First-principles data

Ru-Ni-Al compound Ru₃NiAl₄ in Cmmm, [001] axis strained by +1.6%, remaining dimensions unchanged / MACE-MPA-0 (machine-learned potential) / energy relative to the unstrained cell 3.601 meV/atom / uniaxial stress, positive in tension 5.279 GPa
La₂Ni₃ZnSb₄ (lanthanum nickel zinc antimonide) in P-4m2, +0.5% [110] uniaxial strain / DFT-PBEsol / energy relative to the unstrained cell 0.007 meV/atom / uniaxial stress, positive in tension 0.365 GPa
S6 Se1 Sn7 in R-3, biaxially strained by +0.75% in the (11-20) plane / DFT-PBEsol / energy relative to the unstrained cell 0.776 meV/atom / mean in-plane stress, positive in tension 0.718 GPa
Sc₅In₄Ge (scandium indium germanide) in P4/mmm, biaxially strained by -1.5% in the (110) plane / PET-OMat-S (machine-learned potential) / energy relative to the unstrained cell 3.709 meV/atom / mean in-plane stress, positive in tension -1.818 GPa
Pt-Ag compound PtAg in R-3m, biaxially strained by +1% in the (0001) plane / PET-OMat-S (machine-learned potential) / energy relative to the unstrained cell 2.660 meV/atom / mean in-plane stress, positive in tension 2.527 GPa
Cu2 Hf1 Pd1 Sc2 Zn3 in Amm2, biaxially strained by -0.75% in the (001) plane / PET-OMat-S (machine-learned potential) / energy relative to the unstrained cell 0.845 meV/atom / mean in-plane stress, positive in tension -1.106 GPa
Hf4 S7 Se3 Sn1 in P3m1, +1.6% [11-20] uniaxial strain / r2SCAN+D3(BJ) / energy relative to the unstrained cell 2.344 meV/atom / uniaxial stress, positive in tension 2.066 GPa
Ba2InTe4 in P21/m, +3% biaxial strain in the (001) plane / PET-OMAD-S (machine-learned potential) / energy relative to the unstrained cell 8.576 meV/atom / mean in-plane stress, positive in tension 1.242 GPa
chalcopyrite cadmium germanium arsenide, biaxially strained by -3.6% in the (100) plane / DFT-PBEsol / energy relative to the unstrained cell 17.79 meV/atom / mean in-plane stress, positive in tension -3.217 GPa
MgTiFe4 in F-43m, +1% uniaxial strain along [111] / SevenNet-0 (machine-learned potential) / energy relative to the unstrained cell 0.763 meV/atom / uniaxial stress, positive in tension 1.884 GPa
Ga2 S2 Te1 in I4₁md, biaxially strained by -1% in the (110) plane / SevenNet-0 (machine-learned potential) / energy relative to the unstrained cell 0.567 meV/atom / mean in-plane stress, positive in tension -0.336 GPa
MnGaGe in P4/nmm, +2.4% biaxial strain in the (001) plane / DFT-PBEsol / energy relative to the unstrained cell 12.84 meV/atom / mean in-plane stress, positive in tension 5.547 GPa
V-Co compound VCo in Pm-3m, -1.5% [111] uniaxial strain / PET-OMat-S (machine-learned potential) / energy relative to the unstrained cell 2.110 meV/atom / uniaxial stress, positive in tension -3.725 GPa
ZrMoWO₈ (zirconium molybdenum tungsten oxide) in Cm, -1.5% [010] uniaxial strain / SevenNet-0 (machine-learned potential) / energy relative to the unstrained cell 0.830 meV/atom / uniaxial stress, positive in tension -0.969 GPa
NiAgGa4 in P4/mmm, -2% uniaxial strain along [001] / DFT-r2SCAN (remark: doubtful) / energy relative to the unstrained cell 0.982 meV/atom
Ta-W compound Ta₂W₃ in R-3m, -3% [0001] uniaxial strain / MACE-MPA-0 (machine-learned potential) / energy relative to the unstrained cell 14.05 meV/atom / uniaxial stress, positive in tension -9.205 GPa
ZnGaF₅ (zinc gallium fluoride) in Immm, +3% [100] uniaxial strain / PET-MAD-S 1.6+D3(BJ) (machine-learned potential) / energy relative to the unstrained cell 6.650 meV/atom / uniaxial stress, positive in tension 5.544 GPa
μ-Nb₆Co₇, +2% [0001] uniaxial strain / PET-OMat-S (machine-learned potential) / energy relative to the unstrained cell 4.393 meV/atom / uniaxial stress, positive in tension 5.044 GPa
Ba₂Pd₆GaAs (barium palladium gallium arsenide) in R-3m, -1% [0001] uniaxial strain / DFT-PBEsol / energy relative to the unstrained cell 0.460 meV/atom / uniaxial stress, positive in tension -0.682 GPa
Ge6 Se3 Sn1 Te4 in R3m, +1.5% biaxial (0001) strain at constant perpendicular cell length / rev-vdW-DF2 / energy relative to the unstrained cell 3.841 meV/atom / mean in-plane stress, positive in tension 1.612 GPa
K2CdSiTe4 in I-42m, +3% biaxial strain in the (110) plane / DFT-r2SCAN / energy relative to the unstrained cell 8.181 meV/atom / mean in-plane stress, positive in tension 1.240 GPa
Ga6 N1 P5 in P3m1, biaxially strained by +1% in the (0001) plane / SCAN+rVV10 / energy relative to the unstrained cell 2.755 meV/atom / mean in-plane stress, positive in tension 1.978 GPa
SnSb2Te4 in R-3m, +1.5% uniaxial strain along [1-100], other dimensions held / rev-vdW-DF2 / energy relative to the unstrained cell 1.664 meV/atom / uniaxial stress, positive in tension 1.081 GPa
Cd2 S1 Se1 Te2 Zn2 in Amm2, biaxially strained by -2.4% in the (001) plane / Stillinger-Weber (force field) / energy relative to the unstrained cell 8.714 meV/atom / mean in-plane stress, positive in tension -2.248 GPa